Simulation summary

an extra O atom in amorphous Ti35Al15N50, mean over cells | r²SCAN on a learned potential's geometries (remark: a learned potential made the glass; too high, as those sites weren't relaxed in DFT) | median energy of its other sites above the most stable: 3.28 eV
added oxygen atom in amorphous MoN, mean over cells | r²SCAN on a learned potential's geometries (remark: a learned potential made the glass; too high, as those sites weren't relaxed in DFT) | median energy of its other sites above the most stable: 3.46 eV
added nitrogen atom in amorphous WSi₂, mean over cells | r²SCAN on a learned potential's geometries (remark: a learned potential made the glass; too high, as those sites weren't relaxed in DFT) | median energy of its other sites above the most stable: 1.86 eV